In2O3(111) (bixbyite, Ia-3, fluorinated surface, 3.4 F/nm²), reaction In(C2H5)2* + F* + Zn(C2H5)2(g) → In(C2H5)3* + ZnF(C2H5)(g) at a top In atom (originally bonded to 3 O and 3 F), A = 1.78 nm² per surface cell | RPBE//r²SCAN+rVV10 (remark: not checked against measurements; a state may be metastable) | reaction energy of the ligand uptake step: 1.64 eV
MgCl2 (10-14) surface, reaction Mg* + pyridine(g) → Mg(py)* (py = pyridine) at a top Mg atom (originally bonded to 5 Cl), A = 1.56 nm² per surface cell | rev-vdW-DF2//r²SCAN+rVV10 (remark: not checked against measurements) | reaction energy of the ligand uptake step: -1.17 eV
clean MgO(100), reaction Mg* + Hdmae(g) → Mg(dmae)* + H* (on O) (dmae = 2-dimethylaminoethoxide) at a top Mg atom (originally bonded to 5 O), A = 1.41 nm² per surface cell | HSE06-D3(BJ)//r²SCAN+rVV10 (remark: not checked against measurements) | reaction energy of the ligand uptake step: -1.24 eV
CoCl2(10-14), reaction Co(PEt3)* + PEt3(g) → Co(PEt3)2* at a top Co atom (originally bonded to 5 Cl), 1.49 nm² cell | HSE06-D3(BJ)//r²SCAN+rVV10 (remark: not checked against measurements; another spin state is close in energy; crowded by its periodic images) | reaction energy of the ligand uptake step: -0.60 eV
HfF4(100) slab with one more HfF4 unit, reaction Hf(CH3)2* + F* + Al(CH3)3(g) → Hf(CH3)3* + AlF(CH3)2(g) at the added Hf atom (originally bonded to 6 F), A = 1.52 nm² per surface cell | RPBE//r²SCAN+rVV10 (remark: not checked against measurements) | reaction energy of the ligand uptake step: -0.77 eV
fluorinated w-ZnO(10-10) (11.9 F/nm²), reaction ZnH* + F* + SiH4(g) → ZnH2* + SiH3F(g) at a top Zn atom (originally bonded to 4 F and 1 O), A = 1.34 nm² per surface cell | HSE06-D3(BJ)//r²SCAN+rVV10 (remark: not checked against measurements; a state may be metastable; the surface is metastable, as it has a lower form) | reaction energy of the ligand uptake step: -0.47 eV
bare α-Al2O3(0001), reaction AlCl3(PMe3)* + PMe3(g) → AlCl3(PMe3)2* at a top Al atom (originally bonded to 3 O), 1.37 nm² cell | HSE06-D3(BJ)//r²SCAN+rVV10 (remark: not checked against measurements; a state may be metastable) | reaction energy of the ligand uptake step: -0.43 eV
chlorinated monoclinic HfO2(-111), with 9.2 Cl per nm², reaction Hf* + NH3(g) → Hf(NH3)* at a top Hf atom (originally bonded to 4 O and 3 Cl), 1.31 nm² cell | rev-vdW-DF2//r²SCAN+rVV10 (remark: not checked against measurements; includes the strain of a crowded layer; may include a rearrangement of the surface) | reaction energy of the ligand uptake step: -1.80 eV
amorphous HfF4, reaction HfBr2* + F* + HBr(g) → HfBr3* + HF(g) at a top Hf atom (originally bonded to 6 F), 1.39 nm² cell | rev-vdW-DF2//r²SCAN+rVV10 (remark: not checked against measurements; a state may be metastable; one site of one small amorphous model) | reaction energy of the ligand uptake step: 0.45 eV
fluorinated β-Ga2O3(010), with 11.6 F per nm², reaction Ga(OiPr)* + F* + iPrOH(g) → Ga(OiPr)2* + HF(g) at a top Ga atom (originally bonded to 3 F and 2 O), 1.37 nm² cell | RPBE//r²SCAN+rVV10 (remark: not checked against measurements; a state may be metastable; the surface is metastable, as it has a lower form) | reaction energy of the ligand uptake step: 0.67 eV
bare anatase TiO2(101), reaction Ti(acac)3* + Hacac(g) → Ti(acac)4* + H* (on O) at a top Ti atom (originally bonded to 5 O), 1.55 nm² cell | rev-vdW-DF2//r²SCAN+rVV10 (remark: not checked against measurements; a state may be metastable; crowded by its periodic images) | reaction energy of the ligand uptake step: -0.63 eV
fluorinated m-ZrO2(-111) with 18.0 F/nm², reaction ZrH* + F* + H2(g) → ZrH2* + HF(g) at a top Zr atom (originally bonded to already come out onto the surface, 6.4 Å from its site, and has 6 F), 1.33 nm² cell of a rebuilt version of the surface | r²SCAN+rVV10 (remark: not checked against measurements; includes a rearrangement of the surface; the surface has many rebuilt forms, and lower ones may exist; the surface is metastable, as it has a lower form) | reaction energy of the ligand uptake step: 1.93 eV
SrF2(111), reaction Sr* + F* + H2(g) → SrH* + HF(g) at a top Sr atom (originally bonded to 7 F), 1.29 nm² cell | r²SCAN+rVV10 (remark: not checked against measurements) | reaction energy of the ligand uptake step: 2.52 eV
β-ZrF4(100) bearing one additional ZrF4 unit, reaction Zr* + F* + Al(CH3)3(g) → Zr(CH3)* + AlF(CH3)2(g) at the added Zr atom (originally bonded to 6 F), A = 1.54 nm² per surface cell | HSE06-D3(BJ)//r²SCAN+rVV10 (remark: not checked against measurements) | reaction energy of the ligand uptake step: 0.20 eV
α-AlF3(01-12) with one added AlF3 unit, reaction Al* + PMe3(g) → Al(PMe3)* at the added Al atom (originally bonded to 5 F), 1.92 nm² cell | ωB97M-V//r²SCAN+rVV10 (remark: not checked against measurements; a state may be metastable) | reaction energy of the ligand uptake step: -0.92 eV
δ-ZnCl2(100), reaction Zn(OCH3)* + Cl* + CH3OH(g) → Zn(OCH3)2* + HCl(g) at a top Zn atom (originally bonded to 4 Cl), 1.82 nm² cell | r²SCAN+rVV10 (remark: not checked against measurements) | reaction energy of the ligand uptake step: 0.60 eV
GaN(0001), with three Cl for every four top Ga atoms, reaction Ga* + Cl* + Hacac(g) → Ga(acac)* + HCl(g) at a top Ga atom (originally bonded to 3 N and 2 Cl), A = 1.05 nm² per surface cell | r²SCAN+rVV10 (remark: not checked against measurements; the polar slab has an unscreened field) | reaction energy of the ligand uptake step: -0.15 eV
InF3 (01-12) surface, reaction In* + CO(g) → In(CO)* at a top In atom (originally bonded to 6 F), A = 1.17 nm² per surface cell | rev-vdW-DF2//r²SCAN+rVV10 (remark: not checked against measurements) | reaction energy of the ligand uptake step: -0.24 eV
SnF4(001), reaction Sn(CH3)3* + F* + CH4(g) → Sn(CH3)4* + HF(g) at a top Sn atom (originally bonded to 6 F), 1.65 nm² cell | rev-vdW-DF2//r²SCAN+rVV10 (remark: not checked against measurements; a state is an ion pair, not a neutral adsorbed molecule; a state may be metastable) | reaction energy of the ligand uptake step: 1.21 eV
amorphous HfOF2, reaction Hf* + F* + SiBr4(g) → HfBr* + SiFBr3(g) at a top Hf atom (originally bonded to 6 F), A = 1.39 nm² per surface cell | RPBE//r²SCAN+rVV10 (remark: not checked against measurements; one site of one small amorphous model) | reaction energy of the ligand uptake step: -0.13 eV
LaF3 (0001) surface, reaction LaH* + F* + H2(g) → LaH2* + HF(g) at a top La atom (originally bonded to 9 F), A = 1.33 nm² per surface cell | RPBE//r²SCAN+rVV10 (remark: not checked against measurements) | reaction energy of the ligand uptake step: 2.19 eV
GaF3(01-12) slab with one more GaF3 unit, reaction GaCl2* + F* + HCl(g) → GaCl3* + HF(g) at the added Ga atom (originally bonded to 6 F), A = 2.01 nm² per surface cell | rev-vdW-DF2//r²SCAN+rVV10 (remark: not checked against measurements) | reaction energy of the ligand uptake step: -0.10 eV
Co(0001) with an adatom, reaction Co(Me2amd)* + H(Me2amd)(g) → Co(Me2amd)2* + 0.5 H2(g) (Me2amd = N,N'-dimethylacetamidinate) at the added Co atom (originally bonded to 3 Co), A = 1.31 nm² per surface cell | RPBE//r²SCAN+rVV10 (remark: not checked against measurements; a state may be metastable) | reaction energy of the ligand uptake step: -0.24 eV
YF3 (010) surface, reaction Y* + F* + Ga(NMe2)3(g) → Y(NMe2)* + GaF(NMe2)2(g) at a top Y atom (originally bonded to 8 F), A = 1.66 nm² per surface cell | r²SCAN+rVV10 (remark: not checked against measurements) | reaction energy of the ligand uptake step: 0.70 eV
NiCl2 (10-14) surface, reaction Ni(dmae)* + Cl* + Hdmae(g) → Ni(dmae)2* + HCl(g) (dmae = 2-dimethylaminoethoxide) at a top Ni atom (originally bonded to 5 Cl), A = 1.44 nm² per surface cell | r²SCAN+rVV10 (remark: not checked against measurements) | reaction energy of the ligand uptake step: -0.36 eV
F-covered α-cristobalite SiO2(101), 4.9 F per nm², reaction Si* + F* + SiCl4(g) → SiCl* + SiFCl3(g) at a top Si atom (originally bonded to 3 O and 1 F), A = 1.63 nm² per surface cell | rev-vdW-DF2//r²SCAN+rVV10 (remark: not checked against measurements) | reaction energy of the ligand uptake step: 0.00 eV
BaF2 (111) surface, reaction Ba* + F* + Al(CH3)3(g) → Ba(CH3)* + AlF(CH3)2(g) at a top Ba atom (originally bonded to 7 F), A = 1.48 nm² per surface cell | RPBE//r²SCAN+rVV10 (remark: not checked against measurements) | reaction energy of the ligand uptake step: 1.15 eV
sixfold-coordinated site on ScF3(100), reaction Sc* + F* + SiCl4(g) → ScCl* + SiFCl3(g) at a top Sc atom (originally bonded to 6 F), A = 1.62 nm² per surface cell | ωB97M-V//r²SCAN+rVV10 (remark: not checked against measurements) | reaction energy of the ligand uptake step: -0.54 eV
LaCl3 (10-10) surface, reaction La(hfac)* + Cl* + Hhfac(g) → La(hfac)2* + HCl(g) at a top La atom (originally bonded to 8 Cl), A = 1.96 nm² per surface cell | ωB97M-V//r²SCAN+rVV10 (remark: not checked against measurements) | reaction energy of the ligand uptake step: -0.43 eV
MgF2(110), reaction Mg* + F* + Hacac(g) → Mg(acac)* + HF(g) at a top Mg atom (originally bonded to 5 F), 1.58 nm² cell | r²SCAN+rVV10 (remark: not checked against measurements) | reaction energy of the ligand uptake step: -0.35 eV
amorphous AlOF, reaction AlH2* + F* + SiH4(g) → AlH3* + SiH3F(g) at a top Al atom (originally bonded to 4 F and 2 O), 1.39 nm² cell of a rebuilt version of the surface | rev-vdW-DF2//r²SCAN+rVV10 (remark: not checked against measurements; a state may be metastable; one site of one small amorphous model) | reaction energy of the ligand uptake step: 2.14 eV
ZnF2(110) with one added ZnF2 unit, reaction Zn* + F* + CH4(g) → Zn(CH3)* + HF(g) at the added Zn atom (originally bonded to 5 F), 1.65 nm² cell | r²SCAN+rVV10 (remark: not checked against measurements) | reaction energy of the ligand uptake step: 1.42 eV